DFT results

a single Co adatom at a B step (with a triangular microfacet) of Ni(111) was studied in transition-state theory on RPBE (remark: the same calculation in r2SCAN+rVV10 missed its lab check on barriers; the adatom is metastable, as it's lower once it enters or rearranges the surface; the prefactor is assumed, and may be tenfold off), where its rate constant k(25 °C) per path for descent of the step by the exchange mechanism equals 3.3e+09 s⁻¹, its rate constant k(100 °C) per path for descent of the step by the exchange mechanism equals 1.2e+10 s⁻¹ and its rate constant k(250 °C) per path for descent of the step by the exchange mechanism equals 5.7e+10 s⁻¹.
the Ni(CH2CHCH2)2* → Ni(CH2CHCH2)* + CH2CHCH2* step on the Ni/Si-terminated NiSi(010) slab (bulk axes ordered b < a < c) was studied in harmonic transition-state theory on optB88-vdW//rev-vdW-DF2 (remark: the same calculation in rev-vdW-DF2 missed its lab check on barriers), where its log10(k_1/s⁻¹), forward step, T = 200 °C equals 10.5, its log10(k_1/s⁻¹), forward step, T = 300 °C equals 11.1, its log10(k_1/s⁻¹), forward step, T = 400 °C equals 11.6, its 300 °C reverse rate constant per site at unit coverages, log10(k/s⁻¹) equals 2.3 and its log10 of the probability of reaction per surface impingement from the gas at 300 °C equals 0.0.